Calculated properties

When SrYO2Br (I4mm, no. 107) is calculated with hybrid DFT (HSE06), the formation energy is -3.02 eV per atom. When Sc3TiPt2 (P4/mmm, no. 123) is calculated with DFT (PBEsol), the formation energy is -0.77 eV per atom.